Simulation summary

Formula & Space group & Case & Functional & Remark & Result & measured \\
\hline
brookite (titanium(IV) oxide) & - & - & DFT (PBEsol) & - & formation energy -3.15 eV atom⁻¹ & formation enthalpy = -941.8 kJ/mol (brookite, 298 K) \\
Hf2SnSiO8 & I-4m2 & - & MACE-MPA-0+D3(BJ) (machine-learned potential) & - & shear modulus (VRH average) 57.81 GPa; Hill Young's modulus E$_H$ 158.6 GPa; frequency of the highest optical mode at Γ in the computed cell 933.7 cm^-1; Voigt-Reuss-Hill Poisson ratio ν$_{VRH}$ 0.372; speed of sound (longitudinal, polycrystalline) 6.261 km/s; S-wave velocity of the polycrystalline material 2.829 km/s & - \\
scheelite-type BaWO4 & I41/a & - & PW91 & doubtful: it includes the strain energy of another functional's geometry & formation energy -2.73 eV atom⁻¹ & formation enthalpy = -2.942 eV/atom (298 K) \\
RbLiO & P63/mmc & Hg substituting for Li, 1 in 8 & DFT (LDA) & - & a 3.504 angstrom; lattice parameter c 8.792 angstrom; average distance from the dopant site to its 3 nearest neighbors 2.308 angstrom; relative variation of the volume per atom 8.832 % & - \\
trigonal Pb$_3$S$_2$Se & P-3m1 & - & BLYP & doubtful & hole conductivity effective mass (directional harmonic mean) 0.120 m_0 & - \\
orthorhombic ordered Zr$_{0.5}$Ti$_{0.5}$Si & Pmc2$_1$ & (010) slab, 15.4-Å-thick slab & DFT (PBEsol) & - & surface energy 2.54 J m-2 & - \\
hexagonal Mn$_3$Pt & P6$_3$/mmc & (0001) slab, 7.9-Å-thick slab & DFT (r2SCAN) & doubtful & surface energy 2.73 J m-2 & - \\
monoclinic ordered Ga$_{0.25}$Al$_{0.75}$As & Pm & $\mathrm{V_{As}}^{0}$ defect (site 7 of 8), 32-atom supercell & DFT (PBE) & - & mean outward NN displacement Δr around the defect -0.158 angstrom; displacement d$_{max}$ of the most displaced host atom 0.462 angstrom & - \\